With DFT-LDA, we obtain for a neutral missing Hf atom in trigonal HfMoN (space group P3m1, No. 156) (27-atom cell) a density of states N(E) averaged over approximately E$_{F}$ ± 0.4 eV of 0.492 states/eV per atom.
With SevenNet-l3i5 (machine-learned potential), we obtain for a neutral missing Zr atom in tetragonal Zr$_{2}$TiGe$_{2}$ (space group P4/mbm, No. 127) (30-atom cell, from the pure elements) a defect formation enthalpy ΔH$_{f}$ of 2.97 eV.
Calculations on PuIn3 (space group Pm-3m) with DFT (PBEsol) yield a density of states N(E) averaged over approximately E$_{F}$ ± 0.4 eV of 1.558 states/eV per atom and a largest on-site spin moment of 5.210 μB.
With PET-OMat-S (machine-learned potential), we obtain for P substituting for As (next to 6 Fe and 3 Mn) in MnFeAs (space group P-62m) (1 in 9) a substitution energy of -1.46 eV.
With r2SCAN meta-GGA, we obtain for substitutional Bi on the Pb site in cubic NaHgPbSb (space group F-43m, No. 216) (12.5% Bi) a unit cell dimension a of 7.699 Å, a ⟨d$_{NN}$⟩ (dopant site, 8-fold coordination) of 3.311 Å and a change in average atomic volume of 0.119 %.
Calculations on a neutral N vacancy (next to 6 Ti) in Zr2Ti2CrN5 (space group R3m) (40-atom cell) with DFT (PBEsol) yield a density of states N(E) averaged over approximately E$_{F}$ ± 0.4 eV of 0.385 states/eV per atom, a spin polarization near E$_{F}$ of -3.68 %, a net spin magnetic moment per cell of 7.373 μB and a largest on-site spin moment of 1.935 μB.
With DFT (PBEsol), we obtain for the orthorhombic V$_{3}$C (100) surface (space group Pmmn, No. 59) (6.2 Å film) a work function Φ of 4.56 eV.
Calculations on the hexagonal Pt$_{2}$Pd$_{7}$ (10-10) surface (space group P-62m, No. 189) (19.7 Å film) with HISS yield a density of states N(E) averaged over approximately E$_{F}$ ± 0.2 eV of 1.007 states/eV per atom.
With mTASK, we obtain for the tetragonal MgScHfFe (110) surface (space group P4mm, No. 99) (4.3 Å film) a density of states N(E) averaged over approximately E$_{F}$ ± 0.2 eV of 0.839 states/eV per atom.
With mBEEF, we obtain for the trigonal TaMoN$_{2}$ (11-20) surface (space group P-3m1, No. 164) (8.6 Å film) a work function Φ of 3.61 eV.
Calculations on substitutional Na on the Ti site (site 3 of 3) in Ti$_{5}$Al$_{2}$C$_{3}$ MAX phase (1 in 20) with r2SCAN meta-GGA yield a density of states N(E) averaged over approximately E$_{F}$ ± 0.4 eV of 0.393 states/eV per atom.
With DFT (PBEsol), we obtain for a neutral missing Cu atom in rhombohedral H$_{6}$Cu$_{3}$NiO$_{6}$Cl$_{2}$ (space group R-3m, No. 166) (36-atom cell, from the pure elements) (remark: doubtful) a defect formation enthalpy ΔH$_{f}$ of 1.12 eV.
With HISS, we obtain for the (110) surface of LiTlHgTe2 (space group C2/m) (8.6 Å film) an electron affinity (EA) of 3.36 eV.
With vdW-DF-cx, we obtain for substitutional P on the C site in hexagonal Hf$_{4}$C$_{2}$AsTe (space group P-6m2, No. 187) (1 in 8) a density of states N(E) averaged over approximately E$_{F}$ ± 0.4 eV of 0.289 states/eV per atom.
With r2SCAN meta-GGA, we obtain for trigonal BaMnP$_{2}$S$_{8}$ (space group P-3, No. 147) a hole conductivity effective mass (directional harmonic mean) of 1.205 mₑ and a largest on-site spin moment of 3.167 μB.
With HSE06 hybrid DFT, we obtain for the tetragonal Zn$_{3}$Al (110) surface (space group P4/mmm, No. 123) (9.8 Å film) (remark: doubtful: it includes the strain energy of another functional's geometry) a surface energy γ of 0.95 J/m2.
With OFR2, we obtain for substitutional Si on the Ag site in L12 Pt$_{3}$Ag (space group Pm-3m, No. 221) (1 in 8) a substitution energy of -1.03 eV.
Calculations on the tetragonal MnCo$_{8}$ (001) surface (space group I4/mmm, No. 139) (6.9 Å film) with r2SCAN meta-GGA yield a density of states N(E) averaged over approximately E$_{F}$ ± 0.2 eV of 0.674 states/eV per atom and a largest on-site spin moment of 4.009 μB.
Calculations on triclinic ZrTi$_{4}$VN$_{6}$ (space group P1, No. 1) with vdW-DF-cx yield a density of states N(E) averaged over approximately E$_{F}$ ± 0.4 eV of 0.445 states/eV per atom.
With r2SCAN meta-GGA, we obtain for a neutral Nb antisite on the W site in hexagonal Nb$_{4}$WC$_{2}$N$_{3}$ (space group P-6m2, No. 187) (40-atom cell) a density of states N(E) averaged over approximately E$_{F}$ ± 0.4 eV of 0.321 states/eV per atom.
Calculations on the (100) surface of Rh3Ni (space group I4/mmm) (7.4 Å film) with optPBE-vdW (remark: doubtful: it includes the strain energy of another functional's geometry) yield a surface energy γ of 2.43 J/m2.
Calculations on a neutral missing C atom (site 2 of 3) in trigonal ZrTi$_{5}$C$_{6}$ (space group P-3m1, No. 164) (48-atom cell, from the pure elements) with r2SCAN meta-GGA yield a defect formation enthalpy ΔH$_{f}$ of 1.20 eV.
With DFT-LDA, we obtain for a neutral missing Mo atom (next to 4 Al, 9 Mo and 1 Ti) in rhombohedral TiMo$_{5}$Al$_{2}$ (space group R-3m, No. 166) (32-atom cell, from the pure elements) (remark: doubtful: it includes the strain energy of another functional's geometry) a defect formation enthalpy ΔH$_{f}$ of 0.82 eV.
With DFT (PBEsol), we obtain for tetragonal Pt$_{2}$CuIn (space group I4/mmm, No. 139) an average volume per atom of 15.2 A^3/atom.